Calculated properties

Calculations on the reaction H2O2* → OOH* + H* on Rh(111) precovered with 1.9 (Cp) per nm² (1.57 nm² cell) with harmonic transition-state theory on optB88-vdW//rev-vdW-DF2 (remark: the same calculation in rev-vdW-DF2 missed its lab check on clean surfaces' barriers; any barrier to entering the layer is left out; may be too fast, as any rise to the separated fragments isn't counted; a reactant or product has no intact minimum; further bonds break past the saddle) yield a log10 of the reaction probability per collision from the gas (300 °C, if the layer doesn't block it) of -0.2.

Calculations on an ordered monolayer of the alcohol C4H10O (R-OH → RO* + ½ H2, R = butyl) on pristine (111) facet of Ni (3.85 molecules/nm², 1 per cell) with rev-vdW-DF2 (remark: this kind of calculation missed its lab check; such changes were mostly too negative) yield a change in work function on coating of -1.73 eV.

With HSE06, we obtain for the Cl_O–Y_Zr center in monoclinic ZrO₂ (charge -1, spin 1/2, on the O site with 3 Zr at a mean 2.09 Å, about C1 symmetry, nucleus: Zr with 7 O at 2.06 to 2.29 Å, 5.56 Å from the atom with the most spin) a net spin on the atom (in its Voronoi cell) of 0.004 electrons, a net s spin on the atom (in its PAW sphere) of 0.001 electrons and a net d spin on the atom (in its PAW sphere) of 0.003 electrons.

With HSE06, we obtain for the Mg_Al–N_O center in alpha-Al₂O₃ (charge 0, spin 1, about C1 symmetry, nucleus: Mg with 5 O at 1.90 to 2.13 Å and 1 N at 2.30 Å, part of the defect, 2.3 Å from the atom with the most spin) (remark: the isotropic part lacks core polarization) a principal ²⁵Mg hyperfine value (smallest in size) of -0.31 MHz, a principal ²⁵Mg hyperfine value (middle in size) of 1.47 MHz and a principal ²⁵Mg hyperfine value (largest in size) of 1.49 MHz.

With r²SCAN, we obtain for an As_2O≡Ga• centre near the interface of Al₂O₃ on cation-terminated In₀.₅Ga₀.₅As(001) (0.5 Å into the In0.5Ga0.5As from interface 2, the lower cation-terminated (001) face of In0.5Ga0.5As against Al2O3, total charge 0, reaction: Ga-F + H2O → Ga-OH + HF) (remark: one path at one site in one model; an end point may not be fully relaxed; the path dips below its start; not checked against measurements) an energy of the initial state relative to the neutral passivated site alone and H2O in the gas of 0.15 eV.

Calculations on In on Ru's site in amorphous Ru72B28 (mean over sites) with RPBE on r2SCAN geometries (remark: not checked against measurements; a learned potential made the glass; some hops differ from the host atom's; sites were chosen for an easy hop of the host's atom) yield a binding energy to a neighbouring Ru vacancy (positive if they attract) of 0.57 eV.

With HSE06, we obtain for Pd on Zn's site in zinc-blende ZnS (F-43m) a highest stable charge of 1 e.

With r2SCAN with semicore states, we obtain for a Ga atom (bonded to 5 O at 1.88 to 2.03 Å) in amorphous In-Ga oxide (In:Ga = 1:5) (defect-free, quenched sample 3) (remark: such values missed their lab check; a learned potential made the glass) a quadrupole coupling C_Q of ⁷¹Ga of 11.0 MHz.

With r2SCAN-D4/SMD//B3LYP-D4, we obtain for the aqueous oxidation of the Si-Si bond of SiH(OSiH3)(SiH3)-SiH3 (a cluster model of silicon's native oxide) by ClO⁻ (one-step oxidation pathway at c_etchant = 1 M, model with 3 additional explicit H₂O) (remark: this method missed its lab check; the change with temperature is unreliable; only the oxidant's O transfer was searched, and its Cl transfer may be much faster) a log10 of the Eyring rate per bond in s⁻¹ (80 °C, 1 mol/L of etchant) of 5.0.

Calculations on H interstitial near the amorphous ZrO₂/amorphous Al₂O₃ interface (site in a-Al₂O₃ at 1.4 Å from interface no. 2, bound to 1 O in the +1 state and to 1 Zr in the -1 state) with TASK (remark: one site in one model; includes a wider rearrangement of the stack; its depth differs with its charge; the same calculation in HSE06 missed its lab check) yield a transition level above valence band of amorphous ZrO2 (+1/-1) of 3.42 eV.

With LAK on r2SCAN geometries, we obtain for heavily selenium-doped 3C-SiC (F-43m, doping concentration 3.0×10²¹ cm⁻³, 6.25% C-site substitution) (periodic neutral impurities, r2SCAN lattice of the undoped host, spin-orbit coupling neglected) (remark: the same calculation in HSE06 missed its lab check) a calculated change in the band gap (undoped host with as many electrons in jellium) of -0.204 eV, an optical effective mass (undoped host with as many electrons in jellium) of 0.457 m_e and a unscreened plasma energy (undoped host with as many electrons in jellium) of 4.27 eV.

With r²SCAN, we obtain for cubic KTaO₃ (Pm3̄m) (cubic perovskite, (001)[110] shear, remaining stress components relaxed) (remark: past the first instability in r2SCAN) a volume change (at 7% shear strain) of 0.0 %, a volume change (at 10.5% shear strain) of -0.1 %, a volume change (at 14% shear strain) of -0.1 %, a volume change (at 17.5% shear strain) of -0.1 %, a volume change (at 21% shear strain) of -0.1 % and a volume change (at 24.5% shear strain) of -0.1 %.

With r2SCAN on HSE06 geometries, we obtain for the C_B–V_N center in cubic BN (charge +1, spin 1/2, about C3v symmetry, nucleus: N with 1 C at 1.47 Å and 3 B at 1.58 to 1.59 Å, 1.47 Å from the atom with the most spin, mean of 3 alike) a quadrupole coupling eQVzz/h of ¹⁴N of 2.41 MHz and a net spin on the atom (in its Voronoi cell) of 0.019 electrons.

With TASK on r2SCAN geometries, we obtain for Si₃Ge (space group P-4m2) in which Sn replaces 1.04% of the Si atoms (3.8×10²⁰ cm⁻³) (ordered alloy, periodic neutral dopants, 2Si+2Ge neighbor site, undoped r2SCAN lattice parameters, site sym. mm2, w/o SOC) (remark: the same calculation in HSE06 missed its lab check; another form is close in energy, and other methods may prefer it) a calculated change in the band gap on doping (between the host-like band edges) of -0.020 eV.

Calculations on CH₃C* on Al/Ru-terminated RuAl(110) (A = 1.01 nm²) with optB88-vdW//rev-vdW-DF2 (remark: not checked against measurements) yield a mean formation energy per adsorbate (1.0 per nm², against CH4(g) and H2(g)) of 1.02 eV, a mean formation energy per adsorbate (2.0 per nm², against CH4(g) and H2(g)) of 1.01 eV, a mean formation energy per adsorbate (3.9 per nm², against CH4(g) and H2(g)) of 1.10 eV, a mean formation energy per adsorbate (5.9 per nm², against CH4(g) and H2(g)) of 1.27 eV, a mean formation energy per adsorbate (6.9 per nm², against CH4(g) and H2(g)) of 1.33 eV and a mean formation energy per adsorbate (7.9 per nm², against CH4(g) and H2(g)) of 1.38 eV.

Calculations on a Ga dangling bond (backed by three N) with added H near the interface of SiO2 on the polar faces of GaN (0.6 Å into the GaN from interface 1, the Ga face, (0001), of GaN against SiO2) with r²SCAN (remark: one site in one model; a lower structure may be missing; not checked against measurements) yield a passivation reaction energy (negative if exothermic) exchanging atoms with H2 molecules (Fermi level at mid-gap of GaN) of 0.05 eV.

With HSE06 ΔSCF, we obtain for a Si atom (bonded to 3 O at 1.63 to 1.65 Å and 1 N at 1.71 Å; 0.0 Å from the defect's centre; 1.0 Å into the amorphous Si3N4 from the interface) at a regular Si atom (as a self-trapping site) (charge -2; 1.0 Å into the amorphous Si3N4 from the interface) in a stack of SiO₂ with an underlying Si₃N₄ layer (remark: atoms' shifts narrowly missed their lab check; one small model of the interface; a lower structure may be missing; the frozen core made Si's shifts 12% too large in test molecules) a core-level Si 2p binding-energy shift (relative to the mean line inside the amorphous Si3N4 without the defect) of -0.48 eV.

Calculations on the Cl_O–V_Cu center in cuprite Cu₂O (charge 0, atom: O with 3 Cu at 1.81 Å, 1.7 Å from the defect) with r2SCAN ΔSCF (remark: such values missed their lab check) yield a core-level O 1s binding-energy shift (relative to the perfect crystal) of -1.34 eV, an initial-state part of the O 1s shift (relative to the perfect crystal) of -1.18 eV and a final-state (screening) part of the O 1s shift (relative to the perfect crystal) of -0.16 eV.

With rev-vdW-DF2//r2SCAN+rVV10, we obtain for the reaction Br* + H* → HBr(g) (recombinative desorption) at facing atoms of two dimer rows (Si-Br and Ge-H) on otherwise hydrogen-covered, 2×1-reconstructed (001) surface of silicon (simulation cell of area 2.36 nm²) (remark: not checked against measurements) a reaction energy (to the separated products) of 2.94 eV.

Calculations on interstitial zinc diffusion in cubic NbC (Fm3̄m) with r²SCAN yield a Bader charge of Zn (in the lowest state) of 0.49 e, a magnetic moment of Zn (in the lowest state) of 0 μB, a relaxation volume (in the lowest state) of 17.3 Å³, a shortest Zn-C distance (in the lowest state) of 1.98 Å and a shortest Zn-Nb distance (in the lowest state) of 2.33 Å.

Calculations on an In atom (bonded to 4 O at 2.03 to 2.12 Å) in amorphous In-Ga-Zn-O (In:Ga:Zn = 10:1:1) (defect-free quenched configuration #6) with r2SCAN with semicore states (remark: such values missed their lab check, which had only other elements; a learned potential made the glass) yield a quadrupole coupling C_Q of ¹¹⁵In of -251 MHz.

With r2SCAN+rVV10, we obtain for Tb-doped polar orthorhombic Hf₀.₅Zr₀.₅O₂ (Pca2₁) with Tb on 6.25% of cation sites and charge-compensating vacancies on 1.56% of O sites (mechanically free, single SQS configuration Hf₁₅Zr₁₅Tb₂O₆₃, uniform polarization flip, spacer layers turn polar and polar layers turn into spacers) a mean travel of the anions relative to the cations of 0.534 Å and an effective charge of an anion over its travel of -1.96 e.

With r²SCAN, we obtain for GaSb (F-43m) with Si on 1.56% of the Sb sites (2.7×10²⁰ cm⁻³) (periodic array of neutral dopants, at the undoped r2SCAN+rVV10 lattice, no spin-orbit coupling) (remark: not checked against measurements) a band velocity relative to the undoped band's (corrected for the array's band folding, at the Fermi surface) of 0.99, a spectral weight kept by the unfolded band (at the Fermi surface) of 99 %, a share of the band on Si (at the Fermi surface) of 0.8 % and a share of the band on the replaced atom before doping (at the Fermi surface) of 1.2 %.

With r²SCAN, we obtain for interstitial H close to the a-SiO₂/(2̄01)-oriented β-Ga₂O₃ interface (site in a-SiO₂ at 5.9 Å from interface no. 2, bound to 1 O in the +1 state and to 1 Si in the -1 state) (remark: one site in one model; a metastable level in HSE06; includes a wider rearrangement of the stack; not converged with the cell's size; the same calculation in HSE06 missed its lab check) a transition level above valence band of β-Ga2O3 (0/-1) of 0.83 eV.